Simulation summary

hexagonal PrBr₃ (praseodymium bromide) (P6₃/m); r²SCAN and r²SCAN+rVV10; total (electronic + ionic) dielectric constant: 8.6
monoclinic LaKP₄O₁₂ (P2₁); r²SCAN; total (electronic + ionic) dielectric constant: 6.8
monoclinic Ca₃UO₆ (calcium uranium oxide) (P2₁/c); r²SCAN; total (electronic + ionic) dielectric constant: 20.5
orthorhombic Ag₂S (silver sulfide) (Cmcm); r²SCAN; total (electronic + ionic) dielectric constant: 12.1 [experimental value: Ag2S (P21/c): static permittivity = 10 (300 K)]
rhombohedral Zn₂P₂S₆ (R-3); r²SCAN and r²SCAN+rVV10; total (electronic + ionic) dielectric constant: 13.6
cubic Hf₃SiO₈ (P-43m); r²SCAN; total (electronic + ionic) dielectric constant: 18.3
orthorhombic BiSbS₃ (Pnma); r²SCAN and r²SCAN+rVV10; total (electronic + ionic) dielectric constant: 47.8
trigonal KCaBe₂B₂O₆F (P-31c); r²SCAN; total (electronic + ionic) dielectric constant: 6.8
BaCu2SiSeS3 (P1); r²SCAN; total (electronic + ionic) dielectric constant: 9.6
Fe2Cr(PO4)3 (R-3c); r²SCAN+U and HSE06; total (electronic + ionic) dielectric constant: 9.3
trigonal BaCrP₂O₈ (P-3); r²SCAN+U and HSE06; total (electronic + ionic) dielectric constant: 12.6
orthorhombic Mg₂PO₄Cl (Pna2₁); r²SCAN; total (electronic + ionic) dielectric constant: 6.9
cubic Th₃Sb₄ (thorium antimonide) (I-43d); r²SCAN and r²SCAN+rVV10; total (electronic + ionic) dielectric constant: 36.0
hexagonal Al₂Bi₂Ag₂S₃Cl₈ (P-62c); r²SCAN and r²SCAN+rVV10; total (electronic + ionic) dielectric constant: 8.8
inverse spinel SnZn₂O₄ (Imma); r²SCAN; total (electronic + ionic) dielectric constant: 10.9
monoclinic NaNbS₆ (sodium niobium sulfide) (Cc); r²SCAN; total (electronic + ionic) dielectric constant: 8.8